Formula  Case  Theory  Remark  ⁷¹Ga NMR quadrupolar coupling parameter C_Q [MHz]  Asymmetry parameter of the nuclear quadrupole interaction
InGaZnO4 quenched into the amorphous state at 270 K ps⁻¹  Ga atom (neighbours O at 1.88, 1.89, 1.93, 1.93 and 2.06 Å; nearest metal Zn at 2.96 Å; 2.49 Å from the defect) at interstitial H (charge +1; as a hydroxyl; nearest metals Ga at 2.3 Å, In at 2.5 Å, Ga at 2.5 Å, Zn at 2.6 Å and Ga at 2.7 Å)  r2SCAN meta-GGA  such values missed their lab check; a learned potential made the glass; the sign means little, as η is near 1  15.9  0.95